Computed values

Crystal  Space group  Theory  Remark  Maximum zone-center phonon frequency (no LO-TO splitting) [1/cm]
ScAl2BP4  Imm2  MACE-MPA-0 (machine-learned potential)  without LO-TO splitting  841